Calculated properties

According to DFT-r2SCAN, RbClF (I4/mmm, tetragonal) has a CBM effective mass of 1.77 m0. At the DFT-r2SCAN level, TaPd5Zn4 (P4/mmm, tetragonal) shows a lattice parameter along the a axis of 2.858 angstrom, a cell parameter along the c axis of 17.57 angstrom, a density of 11.27 g/cc, an average nearest-neighbour interatomic distance of 2.659 angstrom and a min. internuclear distance of 2.633 angstrom. At the OFR2 level, the point defect V_N^{×} in Ba4Zn4N (I4/mmm, tetragonal) (36 atoms/cell) shows a N(E) within ~0.4 eV of E_F of 0.767 states/eV per atom. According to DFT-HSE06, Mn2SbVO6 (P21/c, monoclinic) (remark: not the ground state) has a total magnetic moment per atom of 1.20 μ_B/atom.